## rhombohedral NbBSe [#166], neutral B vacancy defect, 24 atoms per supercell, pure elements as reference
SevenNet-l3i5 (machine-learned potential) results
remark: doubtful: it includes the strain energy of another functional's geometry
defect formation energy: 1.31 eV